Computed values

ClCuI (space group P1, #1) (ordered P1 structure with 62% unlike-atom pairs) was studied in PBEsol, where its density of states within about 0.4 eV of the Fermi level equals 0.566 states/eV per atom and its energy relative to the P-1 order with 54% unlike pairs equals 16.97 meV/atom.

Fe3MnN4 (space group Fmm2, #42) was studied in r2SCAN, where its density of states within about 0.4 eV of the Fermi level equals 0.716 states/eV per atom.

Within HSE06, BaIn (space group Cmcm, #63) (remark: doubtful: it relaxed to a cell whose proportions differ from the given one's by over 8%) is found to have a density of states within about 0.4 eV of the Fermi level of 0.672 states/eV per atom and an energy relative to the P-1 structure of 31.63 meV/atom.

Within r²SCAN+rVV10, C10H6Cl2AuI4N2 (space group P-1, #2) ((001)-plane biaxial strain: -1%) is found to have a density of states within about 0.4 eV of the Fermi level of 0.112 states/eV per atom.

Within PBEsol, Sr4Sc2C (space group I41/amd) (at 1.5 GPa) is found to have a density of states within about 0.4 eV of the Fermi level of 1.996 states/eV per atom.

Ba3Bi2C7 (space group I4/mmm, #139) was studied in LDA, where its density of states within about 0.4 eV of the Fermi level equals 0.826 states/eV per atom.

Within MS-PBEl, Fe3RuTi4 (space group P4/mmm, #123) is found to have a density of states within about 0.4 eV of the Fermi level of 0.281 states/eV per atom.

Within optB88-vdW, Sr9Cd4Bi9 (space group Pbam) (+1% biaxial strain in the (010) plane) is found to have a density of states within about 0.4 eV of the Fermi level of 0.305 states/eV per atom, an energy relative to the unstrained cell of 1.269 meV/atom and a mean in-plane stress, positive in tension of 0.540 GPa.

HfMoO9Ti (space group P4mm, #99) (with the lattice vectors of TiMoIrO9) was studied in r2SCAN, where its density of states within about 0.4 eV of the Fermi level equals 0.307 states/eV per atom, its spin polarisation near the Fermi level equals -82.86 % and its largest spin moment on one atom equals 1.303 μB.

Hf2Se7TeZr2 (space group Cm, #8) (uniaxial strain ε = +2% along [001]) was studied in optB88-vdW, where its density of states within about 0.4 eV of the Fermi level equals 0.170 states/eV per atom.

Within HSE06, Ag4Sn3Se8 (space group R-3m) (-2.4% biaxial strain in the (11-20) plane) is found to have a density of states within about 0.4 eV of the Fermi level of 0.136 states/eV per atom.

Within HSE06, CGeSi4 (space group P3m1, #156) is found to have a density of states within about 0.4 eV of the Fermi level of 0.175 states/eV per atom.